First-principles data

TiAl3 (titanium trialuminide) (space group Pmmm) by HSEsol → DOS near EF (about ±0.2 eV) 0.342 states/eV per atom